{"compound": "wurtzite AlN", "space_group": "P63mc", "system": "B on Al's site next to a vacancy of N, in its lowest form at each charge", "method": "DD-r²SCAN", "remark": "not checked against measurements", "relaxation volume (charge -1, Fermi level at the valence band top) [Å³]": -2.8, "relaxation volume (charge -1, Fermi level at the conduction band bottom) [Å³]": -9.8, "slope of the formation energy with tensile biaxial strain in the (001) plane (charge -1, Fermi level at the valence band top) [meV/%]": -98, "slope of the formation energy with tensile strain under uniaxial stress along [100] (charge -1, Fermi level at the valence band top, minimum over orientations) [meV/%]": -59, "slope of the formation energy with tensile strain under uniaxial stress along [100] (charge -1, Fermi level at the valence band top, maximum over orientations) [meV/%]": -19}
{"compound": "monoclinic hafnium oxide", "system": "Ag at an interstitial site, in the lowest form on its migration path", "method": "r²SCAN", "remark": "a rival form or path lies close; not checked against measurements", "relaxation volume (charge +1, Fermi level at the valence band top) [Å³]": 11.5, "relaxation volume (charge +1, Fermi level at the conduction band bottom) [Å³]": 12.3}